Simulation summary

- bare β-Ga2O3(010), etch step *Ga + *OH + HCl(g) → *Ga-Cl + H2O(g) (HCl turning OH into H2O; once the site has reacted with 1 HCl), 1.37 nm² cell: r²SCAN+rVV10 (remark: the surface is metastable, as it has a lower form) Ga-Cl distance at the transition state (a bond that the reaction forms) 2.54 Å, O-H distance at the transition state (a bond that the reaction forms) 1.45 Å, scissile Cl–H bond length in the transition structure 1.40 angstrom, O-Ga distance at the TS (shorter of the two bonds cleaved) 1.94 angstrom, O-Ga bond length at the saddle point, longer of two broken bonds 2.20 angstrom, lower limit of the transition-state imaginary vibrational frequency 233 cm⁻¹